Calculated properties

compound & symmetry & case & method & computed direct band gap [eV] \\
\hline
SnGe3Si2N8 & Pm, no. 6 & (001) in-plane biaxial strain of +1.5% & HSE06@PBE & 3.882 \\